- purple plague (space group #225), freestanding (110) thin film (t = 0.21 nm), 1 monolayer, 300 K, transport along [1$\bar{1}$0]: r2SCAN (remark: not checked against measurements) ballistic conductance per width (Fermi level shifted by -0.2 eV) 3.89 G₀/nm, ballistic conductance per width (Fermi level shifted by -0.1 eV) 4.26 G₀/nm, ballistic conductance per width (Fermi level shifted by +0.1 eV) 4.76 G₀/nm, ballistic conductance per width (Fermi level shifted by +0.2 eV) 4.69 G₀/nm
- α-cristobalite SiO$_{2}$(101) with a single-silanol density of 4.9 nm⁻², band of the C-C stretch of CH bonded to two C and Ru (mixed with the skeletal bend at CH bonded to two C and Ru; bend of CH bonded to two C and Ru; the lower in wavenumber of 2 such; one mode per cell) at the reacting site after the step Ru(chd)(CO)3 → Ru(chd)(CO)2* + CO (chd = 1,3-cyclohexadiene), simulation cell of 1.6 nm²: rev-vdW-DF2 (remark: not checked against measurements; the product may have lower forms) infrared intensity (per cell, field normal to the surface) 0.9 km/mol
- Pca2₁ ZrO$_{2}$ with Ca on 3.12% and W on 3.12% of the cation sites, no applied stress, one quasirandom Zr$_{30}$CaWO$_{64}$ supercell, lowest-energy route found for polarity inversion of 32 f.u., path unconstrained: HSE06 on r²SCAN+rVV10 geometries calculated band gap (at the transition state) 4.35 eV
- gaseous Si(NH2)(OMe), name: amido(methoxo)silicon: binary-encounter-Bethe (BEB) theory on G0W0 levels//ωB97X-D3(BJ) (remark: not checked against measurements) electron energy at the peak of the ionization cross section 74 eV
- gaseous TiF3(OH), name: trifluoro(hydroxo)titanium: binary-encounter-Bethe (BEB) theory on G0W0 levels//ωB97X-D3(BJ) (remark: not checked against measurements) total electron-impact ionization cross section at 15 eV 0.128 Å², total electron-impact ionization cross section at 20 eV 1.51 Å², total electron-impact ionization cross section at 30 eV 4.10 Å², total electron-impact ionization cross section at 50 eV 6.83 Å², total electron-impact ionization cross section at 70 eV 8.03 Å², total electron-impact ionization cross section at 100 eV 8.60 Å²
- CuAu-I ordered In$_{0.5}$Ga$_{0.5}$As (space group #115), antimony incorporated on the gallium sublattice, total spin moment of 0 μB in the +2 charge state and 1 μB in the +1 charge state: HSE06 (remark: such energies were too low in their lab check) vertical photoionization energy (electron release from charge +1) 0.30 eV, vertical emission energy if radiative (hole capture at charge +1) 0.33 eV
- alpha-gallium nitride, complex formed by zinc incorporated on the gallium sublattice and manganese incorporated on the gallium sublattice, charge +1, spin 1, about Cs symmetry, nucleus: Mn with 4 N at 1.75 to 1.83 Å, part of the defect and with the most spin: r²SCAN on HSE06 geometries net spin on the atom (in its Voronoi cell) 1.964 electrons
- iridium (space group #225), brittle cleavage along a (111) sheet of Cu solutes occupying Ir lattice sites, 3.91 Cu atoms/nm² (1 per 4 primitive surface cells), charge-neutral supercell, cleaved between atomic layers 2.22 Å apart: RPBE on rescaled r²SCAN geometries (remark: not checked against measurements) change in the rigid work of separation per Cu atom (from the pure crystal's) -0.21 eV, peak traction (in rigid separation, estimated at r2SCAN's peak opening) 34.7 GPa, relative change in the peak traction (from the pure crystal's, estimated at r2SCAN's peak opening) -7.1 %
- amorphous Ga-Zn-O with Ga:Zn = 5:1, O atom (neighbours Ga at 1.78 Å (which has 4 O), Ga at 1.79 Å (5 O); 2.93 Å from the defect) at an O vacancy (charge 0; the missing O was bonded to 3 Ga; nearest metals Ga at 1.4 Å, Ga at 1.5 Å, Ga at 2.1 Å, Ga at 3.2 Å and Ga at 3.3 Å), 1 eV line broadening, absolute energy scale set by the measured peak of ZnO: r²SCAN with half a core hole (remark: such values missed their lab check; a learned potential made the glass) onset of the O K-edge absorption (where the cross-section reaches 0.25 Mb) 531.87 eV, centroid of the O K-edge absorption (over 528 to 548 eV) 539.08 eV, peak energy of the O K-edge absorption (1st of 2 peaks) 534.1 eV, peak energy of the O K-edge absorption (2nd of 2 peaks) 537.9 eV
- β-silicon nitride, niobium incorporated on the silicon sublattice, charge 0, spin 1/2, about Cs symmetry, nucleus: Nb with 5 N at 1.94 to 2.76 Å, part of the defect and with the most spin: r²SCAN on HSE06 geometries net spin on the atom (in its Voronoi cell) 0.695 electrons
- amorphous InGaZnO$_{4}$ quenched at 270 K/ps, H atom (neighbours Zn at 1.66 Å (which has 3 O), Zn at 1.66 Å (3 O); nearest O at 2.66 and 2.76 Å) at an O vacancy with one H 3.5 Å away (charge -1; as H on metal; the missing O was bonded to 1 In and 3 Zn; the metals nearest to the vacant site are In at 1.6 Å, In at 1.8 Å, Zn at 2.0 Å, Zn at 3.6 Å and In at 3.9 Å): HSE06 on r²SCAN geometries (remark: such values missed their lab check, which had only other elements; a learned potential made the glass; metals trap two of the electrons, and in HSE06 such forms are almost never as stable as charge +1; includes a lasting rearrangement of the glass) quadrupole coupling C_Q of ²H 0.068 MHz, field-gradient asymmetry η 0.48
- FE PbZr$_{0.5}$Ti$_{0.5}$O$_{3}$ (tetragonal, P4mm, (001) orientation) between the Ni-terminated faces of two NiAl(001) electrodes shorted together, 16 cation planes thick, ending in (Zr,Ti)O2 below and PbO above, ordered alloy, CsCl-type NiAl strained to fit the film, abrupt single-domain model: LDA on r²SCAN+rVV10 geometries (remark: not checked against measurements; carriers spilled into the film in r2SCAN+rVV10, so barriers and fields reflect a pinned band edge, not the interface; such voltages were far off in lab checks, mostly with the wrong sign) built-in voltage (top electron barrier minus bottom, at zero displacement field) 0.59 V